First-principles data

Formula; Space group; Functional; Heat of formation [eV atom⁻¹]
Ga2Al3PBi4; R3m; PET-OMat-S (machine-learned potential); 0.0